First-principles data

We ran r²SCAN+rVV10 on rhombohedral CsVF3 (R-3m) and found that its density ρ is 4.94 g cm⁻³ and its atomization energy per atom is 4.79 eV per atom.

When ScHfIr8 (P4/m) is calculated with r2SCAN, the density ρ is 19.30 g cm⁻³, the E_hull (compound itself excluded from the hull) is 138 meV per atom, the atomization energy per atom is 7.23 eV per atom and the Fermi-level density of states is 0.54 per eV per atom.

We ran r2SCAN on cubic Ba2GaNbO6 (Fm-3m) and found that its density ρ is 6.75 g cm⁻³, its E_hull (compound itself excluded from the hull) is -5 meV per atom and its atomization energy per atom is 5.98 eV per atom.

We ran r²SCAN+rVV10 on monoclinic La4BiO4Br (C2/m) and found that its density ρ is 6.79 g cm⁻³ and its atomization energy per atom is 6.41 eV per atom.

When trigonal MgSiF6 (P312) is calculated with r2SCAN, the density ρ is 3.21 g cm⁻³, the E_hull (compound itself excluded from the hull) is 11 meV per atom and the atomization energy per atom is 5.06 eV per atom.

We ran r²SCAN+U+rVV10 on orthorhombic Li11Mn2Cl15 (Immm) and found that its density ρ is 2.35 g cm⁻³.

In experiments on CuF2 (P21/c), the density is 4.85 g/cm³ and the cohesive energy is 3.55 eV per atom (heats of formation). When monoclinic CuF2 is calculated with r2SCAN, the density ρ is 4.90 g cm⁻³ and the atomization energy per atom is 3.72 eV per atom.

When Ni3TeO6-type Mn2ScSbO6 is calculated with r2SCAN, the density ρ is 5.36 g cm⁻³, the E_hull (compound itself excluded from the hull) is 55 meV per atom and the atomization energy per atom is 5.32 eV per atom.

When rhombohedral Cs2Zn3Al3P6 (R32) (spin polarization neglected) is calculated with r2SCAN, the density ρ is 3.83 g cm⁻³, the atomization energy per atom is 3.22 eV per atom and the Fermi-level density of states is 0.29 per eV per atom.

We ran r2SCAN on trigonal KCu3Cd(CN)6 (P312) and found that its density ρ is 2.60 g cm⁻³, its E_hull (compound itself excluded from the hull) is 246 meV per atom and its atomization energy per atom is 5.03 eV per atom.

When Li4Sr3Sb4 (Immm) is measured, the density is 4.52 g/cm³ (single crystal, measured density). We ran PBE on orthorhombic Li4Sr3Sb4 (Immm) and found that its density ρ is 4.47 g cm⁻³, its E_hull (compound itself excluded from the hull) is -12 meV per atom, its atomization energy per atom is 2.89 eV per atom and its Fermi-level density of states is 0.17 per eV per atom.

We ran PBE on tetragonal DyOI (P4/nmm) and found that its density ρ is 6.29 g cm⁻³ and its E_hull (compound itself excluded from the hull) is -112 meV per atom.